DFT results

crystal & system & method & remark & steady coverage at thermodynamic equilibrium under 10 Pa Cl2 at 200 °C [per nm²] & steady coverage at thermodynamic equilibrium under 10 Pa Cl2 at 300 °C [per nm²] & steady coverage at thermodynamic equilibrium under 10 Pa Cl2 at 400 °C [per nm²] \\
\hline
adsorbed layer of Cl atoms on Al/Ru-terminated RuAl(110) & 1.01 nm² surface supercell & harmonic free energies on RPBE//rev-vdW-DF2 & not checked against measurements; rough, and ignores reactions & 7.9 & 7.9 & 7.9 \\